Simulation summary

Calculations on Sn2TcO6 in Pbcn with HSE06 yield a theoretical band gap of 2.86 eV.
With HSE06, we obtain for CoFO in Pmn2_1 a theoretical band gap of 3.16 eV.
With DD-r²SCANH with spin-orbit coupling, we obtain for Bi2O3 in P-3m1 a theoretical band gap of 1.85 eV. Experiment gives Bi2O3 (P21/c) a band gap of 2.8 eV (approximate).
Calculations on AsBMg4Se4 in Cm with r²SCAN+rVV10 yield a theoretical band gap of 0.76 eV.
With r²SCAN, we obtain for O2Pd in P-3m1 a theoretical band gap of 1.26 eV.
With r²SCAN, we obtain for CrTe in P42/mmc a theoretical band gap of 0.37 eV. When CrTe (B8_1 (NiAs type), P63/mmc) is measured, the band gap is 0 eV (metallic, no gap).
With r²SCANh, we obtain for AuCd2CuS4 in Cmmm a theoretical band gap of 0.35 eV.
Calculations on Ge3Ni10O16 in R-3m with r²SCAN+U yield a theoretical band gap of 3.10 eV.
With r²SCAN+U, we obtain for MoO5SiV in C2/c a theoretical band gap of 1.53 eV.
With HSE06, we obtain for MgMo2O7 in P2_1/c a theoretical band gap of 5.11 eV.
Calculations on CoAlCr2N4 in R-3m with HSE06 yield a theoretical band gap of 2.16 eV.
With r²SCAN+rVV10, we obtain for FS4Ti3 in P2_1/c a theoretical band gap of 0.41 eV.